Computed values

formula & space group & system & method & surface energy of the most stable (111) termination in the Al-rich limit [J/m²] & WF of the (111) termination with the lowest surface energy at the Al-rich chemical potential limit [eV] \\
\hline
L12 zirconium trialuminide & Pm3̄m, #221 & face: (1 1 1), rich: Al & DFT-r2SCAN & 1.08 & 4.40 \\